Task: estimate the DFT (r2SCAN) result for Ni$_{2}$SnBi (Pmmn, no. 59).
Answer: 400–700 nm absorption cross section per volume of a sphere in water in the small-particle limit 14 μm²/μm³ and 700–1350 nm absorption cross section per volume of a sphere in water in the small-particle limit 4.7 μm²/μm³

Task: estimate the DFT (r2SCAN) result for Ag$_{4}$Au$_{3}$Zn (Immm, no. 71).
Answer: 400–700 nm absorption cross section per volume of a sphere in water in the small-particle limit 38 μm²/μm³ and 700–1350 nm absorption cross section per volume of a sphere in water in the small-particle limit 0.74 μm²/μm³

Task: estimate the DFT (r2SCAN) result for Mg$_{4}$Rh$_{3}$ (I4/mmm, no. 139).
Answer: 400–700 nm absorption cross section per volume of a sphere in water in the small-particle limit 24 μm²/μm³ and 700–1350 nm absorption cross section per volume of a sphere in water in the small-particle limit 6.6 μm²/μm³

Task: estimate the DFT (r2SCAN) result for Hf4BiSbP2 (P-6m2).
Answer: 400–700 nm absorption cross section per volume of a sphere in water in the small-particle limit 13 μm²/μm³ and 700–1350 nm absorption cross section per volume of a sphere in water in the small-particle limit 5.5 μm²/μm³

Q: What does DFT (r2SCAN) give for RuCuP (Pmn21)?
A: The 400–700 nm absorption cross section per volume of a sphere in water in the small-particle limit is 16 μm²/μm³ and the 700–1350 nm absorption cross section per volume of a sphere in water in the small-particle limit is 6.1 μm²/μm³.

Q: What does DFT (r2SCAN) give for Zn$_{3}$Ga$_{4}$ (R-3, no. 148)?
A: The 400–700 nm absorption cross section per volume of a sphere in water in the small-particle limit is 2.3 μm²/μm³ and the 700–1350 nm absorption cross section per volume of a sphere in water in the small-particle limit is 0.54 μm²/μm³.

Task: estimate the DFT (r2SCAN) result for L10 VRh.
Answer: 400–700 nm absorption cross section per volume of a sphere in water in the small-particle limit 7.7 μm²/μm³ and 700–1350 nm absorption cross section per volume of a sphere in water in the small-particle limit 3.9 μm²/μm³

Task: estimate the DFT (r2SCAN) result for HfZr$_{5}$ (Cmmm, no. 65).
Answer: 400–700 nm absorption cross section per volume of a sphere in water in the small-particle limit 16 μm²/μm³ and 700–1350 nm absorption cross section per volume of a sphere in water in the small-particle limit 4.9 μm²/μm³

Task: estimate the DFT (r2SCAN) result for TaPd6Pt (I4/mmm).
Answer: 400–700 nm absorption cross section per volume of a sphere in water in the small-particle limit 11 μm²/μm³ and 700–1350 nm absorption cross section per volume of a sphere in water in the small-particle limit 2.9 μm²/μm³

Q: What does DFT (r2SCAN) give for Hf$_{2}$CuAuGa$_{2}$ (P3m1, no. 156)?
A: The 400–700 nm absorption cross section per volume of a sphere in water in the small-particle limit is 12 μm²/μm³ and the 700–1350 nm absorption cross section per volume of a sphere in water in the small-particle limit is 4.0 μm²/μm³.

Task: estimate the DFT (r2SCAN) result for La$_{2}$ZnIn$_{8}$ (P4/mmm, no. 123).
Answer: 400–700 nm absorption cross section per volume of a sphere in water in the small-particle limit 15 μm²/μm³ and 700–1350 nm absorption cross section per volume of a sphere in water in the small-particle limit 3.1 μm²/μm³

Task: estimate the DFT (r2SCAN) result for Ca$_{3}$Pd$_{4}$Bi$_{2}$As$_{2}$ (P-3m1, no. 164).
Answer: 400–700 nm absorption cross section per volume of a sphere in water in the small-particle limit 19 μm²/μm³ and 700–1350 nm absorption cross section per volume of a sphere in water in the small-particle limit 4.8 μm²/μm³

Q: What does DFT (r2SCAN) give for ScNiPdSn (F-43m, no. 216)?
A: The 400–700 nm absorption cross section per volume of a sphere in water in the small-particle limit is 17 μm²/μm³ and the 700–1350 nm absorption cross section per volume of a sphere in water in the small-particle limit is 6.4 μm²/μm³.

Q: What does DFT (r2SCAN) give for YCo$_{2}$Si$_{2}$ (I4/mmm, no. 139)?
A: The 400–700 nm absorption cross section per volume of a sphere in water in the small-particle limit is 18 μm²/μm³ and the 700–1350 nm absorption cross section per volume of a sphere in water in the small-particle limit is 7.2 μm²/μm³.

Q: What does DFT (r2SCAN) give for La$_{3}$Ru$_{2}$Ga$_{3}$ (C2/m, no. 12)?
A: The 400–700 nm absorption cross section per volume of a sphere in water in the small-particle limit is 15 μm²/μm³ and the 700–1350 nm absorption cross section per volume of a sphere in water in the small-particle limit is 5.5 μm²/μm³.

Q: What does DFT (r2SCAN) give for La$_{2}$IrCuSn$_{4}$ (Amm2, no. 38)?
A: The 400–700 nm absorption cross section per volume of a sphere in water in the small-particle limit is 15 μm²/μm³ and the 700–1350 nm absorption cross section per volume of a sphere in water in the small-particle limit is 5.8 μm²/μm³.